Computed values

When substitutional Mo on the Ni site at the Σ3 (112)[1-10] symmetric tilt grain boundary of CsCl-type NiAl (energetically preferred site, 0.80 nm² of boundary area per solute atom) is calculated with r2SCAN meta-GGA, the nearest Al neighbor distance of the Mo solute is 2.51 angstrom, the nearest Ni neighbor distance of the Mo solute is 2.83 angstrom, the Q_Bader(Mo solute) is -2.56 e, the Hirshfeld magnetic moment of the Mo solute is 0.00 Bohr magnetons and the Voronoi polyhedral volume of the Mo solute atom is 13.1 Å³.